* hexagonal Sr4Zn3SF13 (P-62m), middle pair: MACE-MPA-0 (machine-learned potential) (remark: doubtful: the cell's symmetry or starting geometry may have kept it from a lower structure) energy of the pair relative to the two isolated defects 0.382 eV
* triclinic Y7RuO12 (P1), middle pair: PBEsol (remark: doubtful: the cells may differ in a second way, such as a distortion that only some of them made, so their differences needn't come from the stated change) energy of the pair relative to the two isolated defects 0.172 eV
* monoclinic Ga12Al6O2N13As3 (Cm), short dopant–dopant distance: LDA (remark: doubtful: it includes the strain energy of another functional's geometry) energy of the pair relative to the two isolated defects -0.997 eV
* orthorhombic Mn4InCo7Si4 (Immm), short dopant–dopant distance: PBEsol (remark: doubtful) energy of the pair relative to the two isolated defects -0.427 eV
* Ge14Sb2Se19 (P1), close pair: BEEF-vdW (remark: doubtful: it includes the strain energy of another functional's geometry) energy of the pair relative to the two isolated defects -1.225 eV
* monoclinic SnPt11Al4 (Pm), two solute atoms far from each other: SevenNet-l3i5 (machine-learned potential) (remark: doubtful: this method may have relaxed the cell to another structure than the given one) energy of the pair relative to the two isolated defects -0.262 eV
* monoclinic Ga4Al4ON7 (Cm), short dopant–dopant distance: HSE06 (remark: doubtful: it includes the strain energy of another functional's geometry) energy of the pair relative to the two isolated defects 0.273 eV
* Cs4Tl2Rh2BrCl11 (Pm), middle pair: r²SCAN+SOC (remark: doubtful: it includes the strain energy of another functional's geometry) energy of the pair relative to the two isolated defects -0.002 eV
* triclinic Ag9AuSn4 (P1), middle pair: MACE-MPA-0 (machine-learned potential) energy of the pair relative to the two isolated defects 0.000 eV
* monoclinic Sc6FeRu8Sn3 (Cm), middle pair: r²SCAN+rVV10 (remark: doubtful: it includes the strain energy of another functional's geometry) energy of the pair relative to the two isolated defects 0.026 eV
* monoclinic Pb8Sn4S9BrSe2 (Cm), short dopant–dopant distance: HSE06 (remark: doubtful: it includes the strain energy of another functional's geometry) energy of the pair relative to the two isolated defects 0.103 eV
* La3Ni3Au3Sn5Sb (P1), close pair: PBEsol (remark: doubtful: the reference from which the result counts may be unsound) energy of the pair relative to the two isolated defects 0.001 eV
* monoclinic Zn4In4PO9 (Cm), short dopant–dopant distance: PET-OMat-S (machine-learned potential) energy of the pair relative to the two isolated defects -0.749 eV
* Zr3Ti5PN7 (C2), far pair: PBEsol (remark: doubtful: the reference from which the result counts may be unsound) energy of the pair relative to the two isolated defects -0.324 eV
* rhombohedral Sc25Cd2N27 (R-3m), two solute atoms far from each other: HSE06 (remark: doubtful: it includes the strain energy of another functional's geometry) energy of the pair relative to the two isolated defects -0.002 eV
* orthorhombic Hf10MoGe5 (Amm2), two solute atoms far from each other: PBEsol (remark: doubtful) energy of the pair relative to the two isolated defects 0.319 eV
* triclinic Cu10Sn5Te13I2 (P1), short dopant–dopant distance: BEEF-vdW (remark: doubtful: it includes the strain energy of another functional's geometry) energy of the pair relative to the two isolated defects 0.202 eV
* monoclinic La6Sc3Pd2Ir10Sb9 (C2), middle pair: HSE06 (remark: doubtful: it includes the strain energy of another functional's geometry) energy of the pair relative to the two isolated defects 0.078 eV
* triclinic Zr7TiCo4 (P1), middle pair: r²SCAN+SOC (remark: doubtful: it includes the strain energy of another functional's geometry) energy of the pair relative to the two isolated defects -0.042 eV
* monoclinic La6In2Au10Ag3Ga9 (C2), short dopant–dopant distance: HSE03 (remark: doubtful: it includes the strain energy of another functional's geometry) energy of the pair relative to the two isolated defects 0.149 eV
* triclinic MgAg5Bi2Se8 (P1), short dopant–dopant distance: PBEsol (remark: doubtful: the reference from which the result counts may be unsound) energy of the pair relative to the two isolated defects -0.058 eV
* monoclinic Sc4ZnPt7 (C2), two solute atoms far from each other: r²SCAN+SOC (remark: doubtful: it includes the strain energy of another functional's geometry) energy of the pair relative to the two isolated defects 0.244 eV
* triclinic TlPb5Sn2S4Se4 (P-1), two solute atoms far from each other: PBEsol energy of the pair relative to the two isolated defects 0.046 eV
* monoclinic K8BC7 (P2), two solute atoms far from each other: HSE12 (remark: doubtful: it includes the strain energy of another functional's geometry) energy of the pair relative to the two isolated defects 0.009 eV